Computed values

Calculations on FeGa3 in P42/mnm with DFT-PBE yield a calculated direct gap E_g,dir of 0.637 eV.
With DFT-PBEsol, we obtain for the SnSi2CGe2(100) surface in Imm2 (thickness t = 3.8 Å) a calculated direct gap E_g,dir of 1.189 eV.